La2ScAlO6 in P4/mmm, at 4 GPa by PBE → conduction-band effective mass 0.61 m_0